First-principles data

When Cs5BrCl4 (I4/m, #87) is calculated with r2SCAN+rVV10, the energy above hull is 42 meV/atom, the cohesive energy is 3.30 eV/atom and the density is 3.45 g/cm³.